Simulation summary

Br5ClCs2Sn2 in Pmc21 / DFT (PBEsol) (remark: doubtful: the cell and its end members may not have kept one structure) / ΔE_mix vs. Pnma CsSnBr3 and Pnma CsSnCl3 4.411 meV per atom
Br5Cl7Cs4Sn4 in Pm / rev-vdW-DF2 (remark: doubtful: the cell and its end members may not have kept one structure) / ΔE_mix vs. Pnma CsSnBr3 and Pnma CsSnCl3 5.920 meV per atom